Computed values

r2SCAN+rVV10 run on In4Bi3Sb (P-43m) finished: density ρ = 6.77 g/cm3, decomposition energy (negative if stable) = 3 meV/atom, energy of cohesion = 2.70 eV atom⁻¹, DOS at E_F = 0.01 per eV per atom
r2SCAN+U run on rhombohedral AlCuLa2O6 (R-3) finished: shear modulus G = 84 GPa, Young's modulus (Y) = 217 GPa